Computed values

β-Si3N4 (space group P63/m, hexagonal), Ir_i, charge 0, spin 1/2, about C1 symmetry, nucleus: Ir with 3 N at 2.23 to 2.43 Å and 1 Si at 2.34 Å, part of the defect and with the most spin | PBEsol on HSE06 geometries (remark: transition-metal guests' couplings missed their lab check; the orbital term is left out, and may be large; the isotropic part lacks core polarization) | anisotropic ¹⁹³Ir hyperfine constant b (A∥ = a + 2b): -15.2 MHz